DFT results

Task: estimate the DFT-r2SCAN result for an In atom (bonded to 6 O; 3.74 Å from the defect) at an O vacancy (charge +2; the missing O was bonded to 1 In and 2 Ga; nearest metals Ga at 2.6 Å, In at 2.7 Å, In at 2.9 Å, Ga at 2.9 Å and Ga at 3.5 Å) in a-InGaO (In:Ga = 2:1) (remark: such values missed their lab check, which had only other elements; a learned potential made the glass; includes a lasting rearrangement of the glass).
Answer: ¹¹⁵In quadrupolar coupling constant C_Q 158 MHz and EFG asymmetry parameter η 0.81

Q: What does HSE06 on r2SCAN geometries give for an In atom (bonded to 4 O; to 6 O without the defect; 3.30 Å from the defect) at interstitial H (charge -1; as a hydroxyl; nearest metals Ga at 2.5 Å, In at 2.6 Å, Ga at 2.8 Å, In at 2.9 Å and Ga at 2.9 Å) in a-InGaO (In:Ga = 1:2) (remark: such values missed their lab check, which had only other elements; a learned potential made the glass; metals trap two of the electrons, and in HSE06 such forms are almost never as stable as charge +1; includes a lasting rearrangement of the glass)?
A: The ¹¹⁵In quadrupolar coupling constant C_Q is -352 MHz.